Calculations on TiRhCuAl [F-43m] with r2SCAN yield a lowest q = 0 optical phonon frequency ν_opt (minus sign if imaginary) of 117.3 cm⁻¹.

With HSE06, we obtain for NiCu2Al [F-43m] a lowest q = 0 optical phonon frequency ν_opt (minus sign if imaginary) of 168.4 cm⁻¹.

Calculations on Pb3CdTe4 [Pmmm, #47] (-2% (001) biaxial strain) with PBEsol yield a lowest q = 0 optical phonon frequency ν_opt (minus sign if imaginary) of 16.43 cm⁻¹.

With PBEsol, we obtain for Cd3N2 [C2/m] a lowest q = 0 optical phonon frequency ν_opt (minus sign if imaginary) of 39.09 cm⁻¹.